Formula  Space group  Case  expt.  Method  Remark  Result
ordered Sc4Pt2CuZn0.5Cd0.5  P2/m  under biaxial strain of -2.4% in the (001) plane  -  HSE06  -  electronic density of states near the Fermi level (within about 0.4 eV) 0.452 states/eV per atom; strain energy per atom 13.32 meV per atom; average of the two in-plane principal stresses (tension taken as positive) -4.945 GPa
Ni2Pd2Cu  Cmcm  -  -  PBEsol  -  atomic volume 12.4 A^3/atom
TiMo3  R-3m  under biaxial strain of +1.5% in the (11-20) plane  -  EAM (force field)  -  atomic volume 16.3 A^3/atom
Mg3Cd2Zn3Se8  Cm  at 12 GPa  -  PBEsol  -  hole effective mass mh* harmonically averaged over directions 0.415 m_e
NiCu10Al3  P3m1  at 12 GPa  -  r2SCAN  doubtful  electronic density of states near the Fermi level (within about 0.4 eV) 0.362 states/eV per atom
CrNiF6  R-3  -  -  HSE06  -  calculated smallest direct gap 2.401 eV; largest local magnetic moment (spin contribution) 1.805 μB
Na2ZnSiSe4  I-42m  -  -  PBEsol  without LO-TO splitting  highest phonon wavenumber at q = 0 (without LO–TO splitting) 429 cm-1
Al5N3Sb2  I4/mmm  -  -  r2SCAN  -  mass per unit volume 4.482 g/cm3; avg. NN distance rNN 2.192 Å; a-axis length 2.807 Å; lattice parameter c 39.54 Å; mean distance between the antimony site and the 4 closest atoms 2.807 Å
Ti3PtS8  P-3m1  with the lattice vectors of Hf3PtS8  -  r2SCAN+D3(BJ)  doubtful  hole effective mass mh* harmonically averaged over directions 1.169 m_e
Fe2Pt2Ni3  Cmmm  +1% axial strain along [100] at fixed cross-section  -  r2SCAN  -  calculated E_gap 0.00 eV
MnCr6Al6  Immm  with the lattice vectors of MnCr6Ga6  -  SCAN  doubtful  spin polarisation of the electronic states near the Fermi level 2.75 %
MnAu9Co2  P4/mmm  -  -  PET-OMat-S (machine-learned potential)  -  compression modulus 127 GPa
Sn2GeN  P63/mmc  -  -  r2SCAN  -  mass per unit volume 7.169 g/cm3; avg. NN distance rNN 2.599 Å; a-axis length 3.276 Å; lattice parameter c 16.16 Å; mean distance between the tin site and the 3 closest atoms 2.406 Å
CuGaSi2O6  R3  under biaxial strain of +2% in the (0001) plane  -  PBEsol  -  atomic volume 9.1 A^3/atom
Zr4TiCrN6  C2/m  -  -  HSE06  -  ΔEf -1.41 eV/atom
MgSiCo2  Fm-3m  -  -  PBEsol  -  compression modulus 185 GPa
Co4Ni  Immm  -  -  r2SCAN  -  a-axis length 2.463 Å; length of lattice vector b 3.507 Å; lattice parameter c 12.37 Å; mass per unit volume 9.149 g/cm3; avg. NN distance rNN 2.463 Å; shortest Co–X distance (X in the first shell) 2.463 Å
CuMoO4-III  P-1  -  -  r2SCAN  -  longest Cu–neighbour distance in the first coordination sphere 1.977 Å
WCo2Al3  P4/mmm  -  -  PBEsol  -  c33 212.5 GPa; c44 126.3 GPa; ν_VRH 0.303; aggregate compressional wave velocity VP 6.105 km s⁻¹; polycrystalline shear wave velocity 3.243 km s⁻¹; ΘD (elastic) 464.2 K
In3Ga4P6As  Cm  -  -  r2SCAN  -  a-axis length 17.52 Å; length of lattice vector b 4.006 Å; lattice parameter c 9.834 Å; mass per unit volume 4.590 g/cm3; avg. NN distance rNN 2.406 Å; β (conventional cell) 112.1 degrees
FeNi  Pmma  -  Fe0.5Ni0.5 (alloy, Fm-3m): ordered moment = 2.6 μB (for Fe, neutron diffraction and magnetometry)  WC  -  electronic density of states near the Fermi level (within about 0.2 eV) 0.832 states/eV per atom; average Fermi velocity 3.013 10⁵ m/s; spin polarisation of the electronic states near the Fermi level -61.67 %; largest local magnetic moment (spin contribution) 2.610 μB
In5AlN3As3  P3m1  -  -  r2SCAN+D3(BJ)  doubtful: it includes the strain energy of another functional's geometry  ΔEf -0.04 eV/atom
Hf2W2N3  Imm2  under biaxial strain of -3% in the (010) plane  -  r2SCAN  -  atomic volume 11.4 A^3/atom
ordered Zr2Al0.5In0.5  Cm  -  -  HSE12s  doubtful: it includes the strain energy of another functional's geometry  total energy with respect to the P-6m2-ordered phase -5.182 meV per atom
B11 TiAu  P4/nmm  +1% biaxial strain in the (001) plane  -  LDA+SOC  -  electronic density of states near the Fermi level (within about 0.2 eV) 0.557 states/eV per atom; average Fermi velocity 3.715 10⁵ m/s
Zn3Ge  Pmmn  with the lattice vectors of Cu3Ge  -  r2SCAN  -  electronic density of states near the Fermi level (within about 0.4 eV) 0.264 states/eV per atom
AgC6F5  Cmcm  [001]–[100] shear strain: +1.12%  -  G0W0+BSE  -  lowest bright exciton energy 4.101 eV; n(589 nm) with excitonic effects 1.833
MnZnF4  P2_12_12  -  -  PET-OMat-S (machine-learned potential)  -  total energy with respect to the Pnc2-ordered phase 1.414 meV per atom
GeBiSbS4  -  two-dimensional (2D) nanosheet  -  PBEsol  doubtful  conduction band minimum below the vacuum level 5.91 eV
Au3Cu  I4/mmm  -  -  EAM (force field)  -  compression modulus 158 GPa
VSn  P2_13  with the lattice vectors of VGe  -  BEEF-vdW  -  electronic density of states near the Fermi level (within about 0.2 eV) 0.563 states/eV per atom
SrCa2WN4  Pmn2_1  -  -  vdW-DF2  -  ΔEf -1.58 eV/atom